rVV10 run on triclinic CoSb2F12 (P-1), sheet, 1-layer finished: cleavage energy = 0.27 J/m²
DFT-r2SCAN run on rhombohedral ZnIn4P4S (R3m), (11-20) surface, film 6.2 angstroms in thickness finished: mean distance to the nearest neighbour = 2.454 Å, distance between the film's outermost nuclei = 4.657 Å, shortest distance between two atoms = 2.281 Å
SevenNet-l3i5 (machine-learned potential) run on monoclinic Sn3Ge4Se2Te5 (Cm), bismuth-on-tin substitution (Bi_Sn) (site 2 of 3), on 1 of 9 sublattice sites finished: substitution energy = 0.03 eV
DFT-HSE06 run on rhombohedral SrHfP2 (R3m), germanium-on-phosphorus substitution (Ge_P) (6-fold site), on 1 of 14 sublattice sites finished: density of states within about 0.4 eV of the Fermi level = 0.173 states/eV per atom
DFT-r2SCAN run on trigonal Y3AgIn5 (P31m), neutral indium vacancy (V_In) (12-fold site), supercell size: 27 atoms finished: mean outward shift of the defect site's first shell of neighbours = -0.036 Å, largest shift of a host atom = 0.213 Å
DFT-PBEsol run on monoclinic LaRh (P2_1/m) finished: elastic Debye temperature = 178.8 K
DFT-r2SCAN run on tetragonal La4YSn3 (I4/mcm), (101) surface, film 13.9 angstroms in thickness finished: surface energy = 0.89 J/m²
DFT-HSE06 run on monoclinic Hf2Zr2Nb3N7 (C2/m), (100) surface, film 9.9 angstroms in thickness finished: computed band gap = 0.00 eV
DFT-HSE06 run on rhombohedral Pt2AuSn4 (R-3m), (0001) surface, film 9.2 angstroms in thickness (remark: doubtful: it includes the strain energy of another functional's geometry) finished: surface energy = 0.91 J/m²
DFT-r2SCAN run on rhombohedral RhPt3Sb8 (R-3), (0001) surface, film 3.7 angstroms in thickness finished: work function = 4.62 eV
DFT-PBEsol run on hexagonal Ti6SnGePt (P-6) finished: volume = 16.9 Å³ per atom
DFT-HSE06 run on tetragonal PtAg (P4/nmm), (110) surface, film 3.9 angstroms in thickness finished: computed band gap = 0.00 eV